Simulation summary

cubic NiIrMo<sub>2</sub>Si<sub>2</sub> [F-43m, cubic], at 8 GPa by r2SCAN -> average volume per atom 14.9 A^3/atom
C6H22Br4N2Sn [P-1], at 3 GPa by LDA -> calculated minimum direct band gap 4.051 eV
tetragonal NiCo<sub>4</sub>RhCu<sub>2</sub> [P4/mmm, tetragonal] by r2SCAN+SOC -> calculated band gap 0.00 eV
wurtzite ZnSe, +1.5% uniaxial strain along [11-20] by HSE06 -> ⟨ε<sub>⊥</sub>⟩ -0.432 %
tetragonal In<sub>3</sub>Cs [I-4m2, tetragonal], -0.5% uniaxial strain along [001] by r2SCAN-L (remark: doubtful: the gap is so narrow that the bands may be crossed or inverted) -> calculated band gap 0.09 eV
orthorhombic Ga<sub>2</sub>Co<sub>3</sub>Ni<sub>3</sub> [Pmmm, orthorhombic] by MACE-MPA-0 (machine-learned potential) -> arithmetic mean of the Voigt and Reuss shear moduli 67.92 GPa, modulus of elasticity (Hill average) 178.8 GPa, ν<sub>VRH</sub> 0.316, aggregate compressional wave velocity V<sub>P</sub> 5.355 km/s, aggregate shear-wave velocity V<sub>S</sub> 2.776 km/s, θ<sub>D</sub> from the mean sound velocity 408.7 K
tetragonal Ni<sub>2</sub>La<sub>3</sub>S<sub>6</sub> [I4/mmm, tetragonal] by HSEsol -> average volume per atom 21.3 A^3/atom
NbAlCo [P63/mmc], on the lattice of NbRuCo by SevenNet-l3i5 (machine-learned potential) -> C<sub>11</sub> 67.17 GPa, C<sub>12</sub> 535.4 GPa, C<sub>13</sub> 171.3 GPa, C<sub>33</sub> 359.1 GPa, C<sub>44</sub> 38.42 GPa
trigonal Pt<sub>2</sub>Hf<sub>2</sub>S<sub>3</sub>Se<sub>5</sub> [P3m1, trigonal] by r2SCANh -> calculated band gap 1.00 eV
orthorhombic Ag<sub>2</sub>CuAu<sub>9</sub> [Cmmm, orthorhombic] by r2SCAN -> calculated band gap 0.00 eV
orthorhombic BiPt<sub>3</sub>Sb<sub>2</sub> [Cmcm, orthorhombic] by MACE-MPA-0 (machine-learned potential) -> ΔE<sub>f</sub> -0.40 eV per atom
monoclinic Au<sub>3</sub>Na<sub>2</sub>KAsP [Cm, monoclinic], Cm order by r2SCAN (remark: doubtful: it includes the strain energy of another functional's geometry) -> relative energy vs. R3m ordering 0.425 meV/atom
CsBrF2 [R-3m] by SOGGA -> C<sub>11</sub> 18.94 GPa, C<sub>12</sub> 11.70 GPa, C<sub>13</sub> 10.71 GPa, C<sub>33</sub> 14.15 GPa, C<sub>44</sub> -1.07 GPa
TaVCo2 [P21/m] by MACE-MPA-0 (machine-learned potential) -> B<sub>0</sub> 202 GPa
orthorhombic HfO<sub>2</sub> [Pmn2<sub>1</sub>, orthorhombic] by PBEsol (remark: doubtful) -> electron band mass 1.13 m_e
Ba3ZnO4 [R-3c] by PBEsol+D3(BJ) (remark: doubtful: it includes the strain energy of another functional's geometry) -> ΔE<sub>f</sub> -2.40 eV per atom
tetragonal CuPt<sub>4</sub>Ba<sub>2</sub>Ge<sub>3</sub> [P-4m2, tetragonal] by v2-sregTM -> DOS near E<sub>F</sub> (about ±0.2 eV) 0.571 states/eV per atom
hexagonal SnPtTi [P6<sub>3</sub>/mmc, hexagonal] by LAK -> ΔE<sub>f</sub> -0.57 eV per atom
tetragonal MnPt<sub>4</sub>Fe<sub>5</sub> [P4/mmm, tetragonal] by PBEsol -> a-axis lattice constant 2.687 angstrom, c-axis lattice parameter 18.24 angstrom, density 14.05 g/cm3, average nearest-neighbor distance ⟨d<sub>NN</sub>⟩ 2.619 angstrom
tetragonal GaHgZr<sub>2</sub> [P4/mmm, tetragonal] by PET-OMat-S (machine-learned potential) -> average volume per atom 20.1 A^3/atom
monoclinic CoRu<sub>4</sub>WTa<sub>2</sub> [C2/m, monoclinic] by PBEsol -> ΔE<sub>f</sub> -0.08 eV per atom
InSeO₃H [P-1, no. 2] by r2SCAN -> average volume per atom 13.4 A^3/atom
tetragonal Zn<sub>2</sub>HgCdS<sub>4</sub> [I-42m, tetragonal] by LDA -> calculated band gap 0.94 eV
La2LuScGa4 [P4/mmm] by PET-OMAD-S (machine-learned potential) -> minimum optical phonon frequency ω<sub>min</sub> at the Γ point (imaginary modes negative) 17.93 cm⁻¹